Simulation summary

Er-Os-Cu compound Er8Os5Cu3 (space group P4/mmm) by DFT-r2SCAN -> volume per atom 19.2 Å³ per atom